{"compound": "Ba₃IrO₉Ru₂(101̄4)", "space_group": "R3̄m, #166", "method": "r²SCAN", "surface formation energy [J m⁻²]": 1.03}
{"compound": "half-Heusler PdSbSc", "system": "V_Pd⁰ center, Pd-rich conditions", "method": "r²SCAN", "ΔEf [eV]": 1.73}
{"compound": "PdPtBi2", "space_group": "P-3m1", "system": "(11-20) surface", "method": "r²SCAN", "surface formation energy [J m⁻²]": 0.72}
{"compound": "CHo₃Tl", "space_group": "Pm3̄m, #221", "method": "r²SCAN+rVV10", "heat of formation [eV per atom]": -0.67}
{"compound": "Bi₂TeY₃", "space_group": "Immm, #71", "method": "r²SCAN+rVV10", "shear modulus of elasticity [GPa]": 38, "Young's modulus E [GPa]": 94}
{"compound": "YGaN2", "space_group": "Pna21", "system": "face: (1 0 0)", "method": "a search for surface states (r²SCAN)", "calculated energy range of the band gap covered by surface states [eV]": 0.91, "calculated intrusion of filled surface bands into the bulk gap [eV]": 0.22, "calculated energy depth to which empty surface states extend into the bandgap [eV]": 0.69}
{"compound": "Mo₃NZn₃", "space_group": "Fd3̄m, #227", "system": "Clᵢ center", "method": "r²SCAN", "remark": "with one N atom pushed out of its site, with the framework broken", "binding energy of a single interstitial Cl atom [eV]": -4.38}
{"compound": "CuFe₂O₁₂V₃(011̄)", "space_group": "P1̄, #2", "system": "slab: large", "method": "the study of adsorption in HSE06 (starting from r²SCAN's structures)", "HSE06 ΔE_ads(H) [eV]": -2.67}